| compound | symmetry | functional | result |
|---|---|---|---|
| Ga4Al2O9 | P-3c1 | Boltzmann equation in r2SCAN | r2SCAN BTE coherent share of κ_lat at 300 K 6.05 %; ratio of largest to smallest principal lattice thermal conductivity at 300 K from the phonon Boltzmann equation at the r²SCAN level 1.27; lattice thermal conductivity along the least conductive direction at 300 K (BTE, r2SCAN) 11.34 W/m·K; r2SCAN BTE mode-averaged phonon linewidth normalized by frequency at 300 K 1.55 %; BTE-calculated mean phonon thermal conductivity κ_ph at 300 K using the r²SCAN functional 12.38 W/m·K; direction-averaged κ_L (r2SCAN, 300 K, 20 nm grains) 4 W/m·K |
| VO | Cmcm, No. 63 | DFT (r2SCAN) | site magnetic moment (max.) 2.02 μB; magnetisation μ_0M 0.00 T |
| IrN2 | P21/c | Boltzmann equation in the hybrid HSE06 | off-diagonal share of the phonon thermal conductivity at 300 K calculated with HSE06 0.00 %; κ_L,max/κ_L,min at 300 K (HSE06, BTE) 1.22; lattice thermal conductivity along the least conductive direction at 300 K (BTE, HSE06) 163.54 W/m·K; mean relative phonon linewidth at 300 K (HSE06) 0.2 %; orientationally averaged κ_ph at T = 300 K from the BTE with HSE06 force constants 180.65 W/m·K |
| BeB2CN4 | Pmn2_1, No. 31 | GW (G0W0@r2SCAN) | calculated bandgap energy 7.6 eV |
| Sr2N | R-3m, No. 166 | DFT (PBEsol) | electron-phonon resistivity at 300 K along the direction of highest conductivity 6.47 uOhm cm; electrical resistivity anisotropy ratio (max/min) 10.63; resistivity due to phonon scattering at 77 K, calculated with Ziman's formula 1.25 uOhm cm; phonon-limited temperature coefficient of resistivity α (300 K) 0.385 % per K; Drude scattering time τ at 300 K 81.7 fs; DFT-PBEsol intraband plasma frequency 2.54 eV |
| Na4CdP2 | C2, No. 5 | r2SCAN+rVV10 | formation energy ΔE_cp relative to the most competing phases 13 meV atom⁻¹ |
| NbO2 (0 1 0) surface | P2_1/c, No. 14 | r2SCAN+rVV10 | work function 4.6 eV |
| GeNbWO5N | Cc, No. 9 | r2SCANh | magnetic moment per atom 0.0 Bohr magnetons per atom |